## Sn3PtS8 (P2/m), sheet, 1 layer
MS-PBEl results
remark: doubtful: it includes the strain energy of another functional's geometry
formation energy from the elements: -0.37 eV atom⁻¹